We ran PBEsol on ZnHgTeSe (space group Cm) and found that its formation energy from the elements is -0.33 eV atom⁻¹.
We ran r²SCAN+D3(BJ) on ZnAsS3 (space group No. 12) and found that its frequency of the lowest Γ-point optical mode (negative values denote imaginary frequencies) is 52.62 cm^-1.
We ran OFR2 on Au (-1.5% uniaxial strain along [001]) (remark: doubtful: the k-mesh, or the interpolation on it, may be too coarse) and found that its strain energy per atom is -0.574 meV/atom and its uniaxial stress σ (positive in tension) is 0.152 GPa.
When V2NbC2 (space group No. 166) is calculated with MACE-MPA-0 (machine-learned potential), the formation energy from the elements is -0.51 eV atom⁻¹.
When Hf2N2O (space group No. 139) is calculated with MS1, the V/N is 17.1 Å³/atom.
When ZnPdLa2O6 (space group No. 148) is calculated with r2SCAN, the calculated Eg (direct) is 1.801 eV.
When AlCoCuTi (space group No. 216) (on the lattice of TiIrCoAl) is calculated with WC, the electronic DOS in a window of about ±0.2 eV centered on the Fermi energy is 0.922 states/eV per atom, the average electron speed at the Fermi level is 2.422 10⁵ m/s and the highest spin moment of any atom is 0.000 μ_B.
When hexagonal La2O3 (space group P-3m1) (+1% uniaxial strain along [1-100]) is calculated with DD-RSH-CAM, the calculated band gap is 6.29 eV. In the lab, unstrained La2O3 (hexagonal, P-3m1) shows a band gap of 5.8 eV.
We ran r2SCAN on BiTa2K3O9 (space group No. 164) and found that its frequency of the lowest Γ-point optical mode (negative values denote imaginary frequencies) is 135.4 cm^-1.
When TiNb4CN4 (space group P3m1) is calculated with MACE-MPA-0 (machine-learned potential), the bulk elastic modulus is 332 GPa.
When WZr2TiN4 (space group Pmm2) is calculated with rev-vdW-DF2, the calculated band gap is 0.00 eV.
We ran PBEsol on MnV2Hf (space group No. 71) and found that its electronic DOS in a window of about ±0.4 eV centered on the Fermi energy is 1.036 states/eV per atom and its highest Γ-point phonon frequency of the simulation cell is 267.1 cm^-1.
When ordered MgS0.2Se0.8 (space group No. 139) (+1.5% biaxial strain in the (001) plane) is calculated with PBEsol, the static εr is 22.0.
We ran LDA on CuBaAs (space group No. 187) (remark: without LO-TO splitting) and found that its highest phonon wavenumber at q = 0 (without LO–TO splitting) is 198 cm^-1.
We ran r2SCAN on ThHfSi2O8 (space group No. 119) and found that its direction-averaged hole mass mh (harmonic mean) is 1.228 m0, its GH is 80.84 GPa, its Young's modulus (Voigt–Reuss–Hill average) is 213.9 GPa, its highest Γ-point phonon frequency of the simulation cell is 1016 cm^-1, its mixing enthalpy with respect to I41/amd ThSiO4 and I41/amd HfSiO4 is 73.04 meV/atom and its Hill-averaged Poisson ratio is 0.323.
We ran PBEsol on Ga4BP4Sb (space group No. 160) (at 12 GPa) and found that its electronic DOS in a window of about ±0.2 eV centered on the Fermi energy is 0.128 states/eV per atom.
We ran PET-OMat-S (machine-learned potential) on InCuAg2 (space group No. 123) and found that its V/N is 17.5 Å³/atom.
We ran AM05 on ordered Y3ZnAl0.5In1.5 (space group No. 107) (remark: doubtful: it includes the strain energy of another functional's geometry) and found that its formation energy from the elements is -0.46 eV atom⁻¹.
We ran HSE06 on Cd2Al4Ca3 (space group No. 189) (remark: doubtful: it includes the strain energy of another functional's geometry) and found that its formation energy from the elements is -0.25 eV atom⁻¹.
We ran PBEsol on AgCuB2S2Se2 (space group No. 5) (-0.8% biaxial strain in the (010) plane) and found that its static εr is 10.7.
We ran PBEsol+SOC on VNbB4 (space group No. 47) (1 + 1 superlattice) and found that its calculated band gap is 0.00 eV.
We ran optPBE-vdW on Cd3PbSe3Te (space group No. 25) (+1.5% biaxial strain in the (010) plane) and found that its strain energy per atom is 1.822 meV/atom and its mean in-plane stress (negative in compression) is 0.643 GPa.
When Al3As2Sb (space group Imm2) (+3% biaxial strain in the (010) plane) is calculated with PET-OMat-S (machine-learned potential), the V/N is 26.8 Å³/atom.
When ZnSr2O2I2 (space group No. 12) is calculated with r2SCAN, the V/N is 25.1 Å³/atom.